DFT results

We ran DFT (r2SCAN) on IrInSb (space group F-43m) and found that its average Ir Bader charge is -1.19 e, its average In Bader charge is 0.79 e and its average Sb Bader charge is 0.40 e.
When CaLa5Al3 (space group P63/mcm) is calculated with DFT (r2SCAN), the calculated density is 4.95 g/cm^3.
When EuC2O2N2 (space group R3c) is calculated with DFT (r2SCAN), the shear modulus is 12.7 GPa, the E is 35.6 GPa, the ν is 0.40, the calculated density is 4.69 g/cm^3, the bulk modulus under hydrostatic loading is 54.2 GPa and the universal anisotropy index A^U is 14.
When ScMnCoC2 (space group I-4m2) is calculated with DFT (r2SCAN), the K0 is 167 GPa.